Computed values

Calculations on rhodium (100) surface, bare before adsorption, with 0.9 × 10¹⁴ F atoms/cm² adsorbed (in-plane supercell area: 1.15 nm2) with r2SCAN+rVV10 (remark: its electronic state is in doubt) yield a broken backbonds per supercell of 0.
With rev-vdW-DF2, we obtain for subsurface interstitial H under the Si-terminated MnP-type RhSi(011) surface (axes b < a < c, the most weakly bound atom of an adsorbed layer of 10.1 H atoms/nm² (8 per cell), with the others left on the surface, most stable site 2.15 to 4.3 Å deep) a frozen-host frequency of the lowest-lying of the three vibrational modes of the hydrogen atom of 756 1/cm, a middle of three vibrational eigenfrequencies with only the H atom free to move of 881 1/cm and a highest of the three vibrational frequencies of H (host atoms fixed) of 934 1/cm.
With harmonic transition-state theory on optB88-vdW//rev-vdW-DF2, we obtain for CH3CCHNCH3* → CH3NCHCCH2* + H*, Al/Cu-terminated θ-CuAl2(101) (remark: the same calculation in rev-vdW-DF2 missed its lab check on barriers) a log₁₀(k_−1/s⁻¹), reverse step, per site with θ = 1 for each reacting adsorbate, T = 300 °C of 3.2.
With r2SCAN, we obtain for N hopping between interstitial positions in rutile tin dioxide (path: the lowest for long-range travel along one line, charge +1) (remark: a change of spin could lower the barrier; a rival form or path lies close; the supercell may bias an open shell's anisotropy; not checked against measurements) a biaxial strain sensitivity of the activation energy for migration, (001) plane, tension positive of 4 meV/%, a (∂Em/∂ε)_min over orientations, uniaxial stress along [100], tension positive of -10 meV/% and a max. dE_m/dε over orientations (uniaxial stress ∥ [100], tensile ε > 0) of 11 meV/%.
With RPBE, we obtain for diffusion of the pair of substitutional Si and a vacancy on Ti sites along the Σ5 (001) twist grain boundary in rock-salt TiN (remark: not checked against measurements) a barrier height for diffusive migration along [310] of 2.14 eV, a barrier height for diffusive migration along [-130] of 2.14 eV, a lowest activation energy for migration along the boundary minus that in the bulk of -1.18 eV and a migration barrier in the easiest direction minus the bulk's, plus the segregation energy of -3.18 eV.
With r2SCAN, we obtain for a Ga atom (bonded to 5 O; 3.55 Å from the defect) at an O vacancy (charge 0; the missing O was bonded to 1 In and 2 Ga; nearest metals Ga at 1.5 Å, Ga at 1.7 Å, In at 2.2 Å, Ga at 3.5 Å and Ga at 3.6 Å) in amorphous In-Ga oxide (In:Ga = 1:5) (remark: not checked against measurements; a learned potential made the glass; with the core hole its sign may differ) an initial-state chemical shift of the Ga 1s binding energy from its mean in the defect-free film of 0.04 eV and a defect-induced initial-state shift in the Ga 1s binding energy of the same atom of 0.07 eV.
With RPBE, we obtain for an ordered alloy with Sc substituting for 1 of 16 Cu atoms in copper (Fm-3m, cubic) (charge-neutral Cu15Sc supercell (Im-3m) under uniaxial tensile stress along [110]) a true stress in tension at 1% strain of 0.92 GPa, a true stress in tension at 2.5% strain of 2.11 GPa, a true stress in tension at 5% strain of 3.22 GPa, a true stress in tension at 6.2% strain of 3.36 GPa, a true stress in tension at 7.5% strain of 3.30 GPa and a true stress in tension at 10% strain of 2.54 GPa.
With r2SCAN, we obtain for a C dopant on a N site (C_{N}) in h-boron nitride (P63/mmc, hexagonal) (spin state with total moment 1 μB for defect charge 0 and 0 μB for defect charge -1) (remark: such energies were too low in their lab check) an Eem for electron capture at q = 0 (vertical, if radiative) of 2.47 eV, a vertical photoionisation energy for electron release from charge state -1 of 3.25 eV, a vertical emission energy for recombination of a valence band hole with the defect in charge state -1 of 1.54 eV and an E_opt (vertical), hole photoionization to the valence band from charge 0 of 2.31 eV.